Task: estimate the r2SCAN+rVV10 result for a chromium interstitial defect (Crᵢ) in 2H-MoSe₂ (space group P6₃/mmc).
Answer: Bader charge of the Cr atom (defect charge +2) 1.18 e and Bader charge of the Cr atom (defect charge +1) 1.01 e